Computed values

Crystal, Symmetry, System, Theory, Remark, Formation energy E_f [eV]
La2Pt4AlSi3, C222, "neutral Si interstitial, 30-atom cell, from the pure elements", HSE06, doubtful: it includes the strain energy of another functional's geometry, 1.42
InGa2P3, P2, "neutral Ga vacancy (site 2 of 3), 24-atom cell, from the pure elements", r2SCAN+rVV10, -, 4.54
YB, Cmcm, "neutral B vacancy, 36-atom cell, B-rich", HSE06, doubtful: it includes the strain energy of another functional's geometry, 2.31
YTi2Al4, I4/mmm, "neutral N in an interstitial position, 28-atom cell, from the pure elements", PET-OMAD-S (machine-learned potential), -, -1.71